First-principles data

r²SCAN+rVV10 gives the (100) facet of monoclinic VRuTe$_{3}$ (P2$_{1}$/m) a WF of 4.6 eV.
DFT (r2SCAN) predicts that the (10-10) facet of AlCr$_{2}$C MAX phase (P6$_{3}$/mmc) has a WF of 4.5 eV.
DFT (r2SCAN) gives the (011) facet of orthorhombic Co$_{4}$Zr$_{3}$Ge$_{4}$ (Immm) a WF of 3.8 eV.
DFT (r2SCAN) predicts that the (001) facet of orthorhombic NbTiAs (Pnma) has a WF of 4.2 eV.
DFT (r2SCAN) gives the (023) facet of orthorhombic V$_{2}$TiC (Cmcm) a WF of 4.4 eV.
DFT (r2SCAN) gives the (001) surface of Zr4TaAl3 (I4/mcm) a WF of 3.9 eV.
DFT (r2SCAN) gives the (01-11) facet of trigonal ZnIrTi (P-3m1) a WF of 3.8 eV.
DFT (r2SCAN) predicts that the (310) facet of B2 HgCe has a WF of 3.1 eV.
DFT (r2SCAN) predicts that the (10-13) facet of trigonal Al$_{2}$NbTi$_{3}$ (P-3m1) has a WF of 4.0 eV.
DFT (r2SCAN) predicts that the (10-10) surface of BaPd3In2 (P6/mmm) has a WF of 2.8 eV.
DFT (r2SCAN) gives the (021) facet of orthorhombic Zn$_{3}$Pt$_{4}$Ca$_{2}$ (Cmce) a WF of 3.5 eV.
DFT (r2SCAN) predicts that the (10-10) facet of hexagonal Ti$_{4}$AlN$_{3}$ (P6$_{3}$/mmc) has a WF of 3.5 eV.
DFT (r2SCAN) predicts that the (112) surface of CaAg5In (Pnma) has a WF of 3.8 eV.
DFT (r2SCAN) predicts that the (131) facet of orthorhombic GaNbSi (Cmcm) has a WF of 4.4 eV.
DFT (r2SCAN) predicts that the (120) facet of orthorhombic Pd$_{2}$Ni$_{5}$ (Ibam) has a WF of 4.7 eV.
r²SCAN+rVV10 gives the (11-20) facet of trigonal Fe$_{5}$Ge (P-3m1) a WF of 4.8 eV.
r²SCAN+rVV10 gives the (110) surface of Tb3AlC (Pm-3m) a WF of 2.4 eV.
DFT (PBEsol) gives the (001) facet of alpha-WSi$_{2}$ a WF of 4.5 eV. In experiments on WSi2 (I4/mmm), the work function is 4.7 eV (300 K).
DFT (r2SCAN) gives the (010) surface of PtGe2 (Pnnm) a WF of 4.7 eV.
DFT (r2SCAN) gives the (0001) surface of TaCo3 (R-3m) a WF of 5.0 eV.
DFT (r2SCAN) predicts that the (101) facet of orthorhombic CoFeP (Pnma) has a WF of 4.5 eV.
r²SCAN+rVV10 predicts that the (310) surface of Hf2In (I4/mcm) has a WF of 3.8 eV.
DFT (r2SCAN) gives the (013) facet of orthorhombic CoZrPa (Fddd) (NSP calculation) a WF of 3.6 eV.
DFT (r2SCAN) gives the (11-2) facet of monoclinic Al$_{13}$Ir$_{4}$ (C2/m) a WF of 4.4 eV.